Calculated properties

We ran DFT (PBEsol) on Zr2AuAg [P4mm] and found that its lowest optical-branch frequency at the BZ center (negative for an imaginary mode) is 109.5 1/cm.

We ran DFT (PBEsol) on Ba2SrGa [P4/mmm] and found that its lowest optical-branch frequency at the BZ center (negative for an imaginary mode) is 47.67 1/cm.